| Formula | System | Method | Remark | Excess normal force per unit width per face along the 5.04 Å cell edge (positive in tension) [N/m] | Surface excess stress per side of the slab, at right angles to the 5.04 Å cell axis (negative if compressive) [N/m] | Absolute excess shear stress per surface along the 5.04 Å lattice vector [N/m] |
|---|---|---|---|---|---|---|
| a free-standing (010) film of 2 cation layers cut from polar orthorhombic (Pca21) HfO2 | polar axis c, with 2 × (O replaced by 2 F) on each face per 26 Å² cell | r2SCAN+rVV10 | not checked against measurements; the film left that phase as it relaxed, and what it became depends on the search | -0.25 | -1.42 | 0.00 |
| a free-standing (001) film of 6 cation layers cut from polar orthorhombic (Pca21) Hf0.5Zr0.5O2 | polar axis c, Hf and Zr in alternate planes, with 1 × (3 O replaced by 2 N) on each face per 26 Å² cell, faces named by its polarization as cut | r2SCAN+rVV10 | not checked against measurements; the film left that phase as it relaxed, and what it became depends on the search | -6.59 | -2.66 | 4.40 |